## monoclinic Ca$_{2}$Cu$_{2}$Au [C2/m, #12]
r2SCAN meta-GGA results
unscreened plasma energy of free electrons: 3.97 eV
least unscreened plasma energy over polarisations: 3.50 eV
lowest plasmon: 8.46 eV
plasmonic quality −ε1/ε2 at 633 nm: 0.57
sunlight absorbed by an opaque piece: 35 %
daylight through a 10 nm film: 35 %

## Co2Ga3 [P-3m1]
r2SCAN meta-GGA results
net magnetic moment: 0.26 μB/atom